Computed values

r²SCAN gives TmCuGa (space group Imm2, orthorhombic) a shear modulus of 58 GPa and an E-modulus of 145 GPa. r²SCAN gives Y4MgGa12 (space group Im-3m, cubic) a shear modulus of 36 GPa and an E-modulus of 92 GPa.